clean TiN(100), surface Ti atom (bonded to 5 N, and to Cl of the adsorbate; 0.1 Å below the adsorbate-free surface's top heavy atom; one of 3 alike) beside reacted PCl3 (split into Cl2P (on Ti) and Cl (on Ti)), adsorbate coverage of 0.86 per nm² / PBEsol ΔSCF on r2SCAN+rVV10 geometries (remark: its lab check passed, but had no case like this; other products may be lower) / Ti 2p3/2 chemical shift referenced to the substrate's own Ti 2p3/2 line 0.17 eV
clean C54-TiSi$_2$(001), surface Ti atom (bonded to 8 Si, and to Cl and Mo of the adsorbate; level with the adsorbate-free surface's top heavy atom; one of 2 alike) beside intact adsorbed MoCl5, adsorbate coverage of 0.64 per nm² / RPBE ΔSCF on r2SCAN+rVV10 geometries (remark: its lab check passed, but had no case like this; the thin slab distorts; the surface is metastable, as it has a lower form; at best metastable, as a reacted form is lower) / Ti 2p3/2 chemical shift referenced to the substrate's own Ti 2p3/2 line 0.63 eV
surface-hydroxylated anatase TiO$_2$(001) (4.7 OH_t/nm²), Ti atom (in C7H11NTi; bonded to N and 5 C, and to 2 O of the surface) of the adsorbed product of the step O-H* + O-Ti(C5H5)(NMe2)2* → (O)2Ti(C5H5)(NMe2)* + HNMe2 (earlier: TiCp(NMe2)3 binds at O-H and loses NMe2 as HNMe2), adsorbate coverage of 0.78 per nm² / r2SCAN ΔSCF on r2SCAN+rVV10 geometries (remark: not checked against measurements; the real surface's full reconstruction is left out; the product may have lower forms; less sure for a transition metal in a compound) / core-level Ti 2p3/2 binding-energy shift (relative to Ti bonded to 3 N and 5 C in gaseous TiCp(NMe2)3) 1.19 eV / initial-state part of the Ti 2p3/2 shift (relative to Ti bonded to 3 N and 5 C in gaseous TiCp(NMe2)3) 1.89 eV / final-state (screening) part of the Ti 2p3/2 shift (relative to Ti bonded to 3 N and 5 C in gaseous TiCp(NMe2)3) -0.70 eV